First-principles data

r²SCAN gives Sc5Ga7O18 (#157) a hydrogenic donor binding energy of 25.38 meV, an orbit radius of a donor electron in the hydrogenic model of 17.0 angstrom and a total (electronic + ionic) dielectric constant ε0 for screening of a point charge of 16.6.
r²SCAN predicts that CdAs2O6 (cadmium metaarsenate) (#162) has a hydrogenic donor binding energy of 45.63 meV, an orbit radius of a donor electron in the hydrogenic model of 15.2 angstrom and a total (electronic + ionic) dielectric constant ε0 for screening of a point charge of 10.4.